We ran PBE0-D3(BJ) on the gas-phase reaction HfCl4(py) → HfCl4 + pyridine (py: pyridine) and found that its d_reactant(Hf-N), leaving ligand is 2.424 Å, its Wiberg-Mayer bond order to the leaving group (total) is 0.32, its compliance-based force constant of the bond that breaks is 81 N/m, its Bader charge of the leaving ligand in the reactant is 0.07 e and its electronic dissociation energy to unrelaxed fragments is 141 kJ mol⁻¹.
When the gas-phase reaction Hf(hmds)(OMe)3 → Hf(OMe)3 + hmds (hmds: bis(trimethylsilyl)amido) is calculated with PBE0-D3(BJ), the d_reactant(Hf-N), leaving ligand is 2.065 Å, the Wiberg-Mayer bond order to the leaving group (total) is 0.85, the compliance-based force constant of the bond that breaks is 258 N/m, the Bader charge of the leaving ligand in the reactant is -0.64 e and the electronic dissociation energy to unrelaxed fragments is 495 kJ mol⁻¹.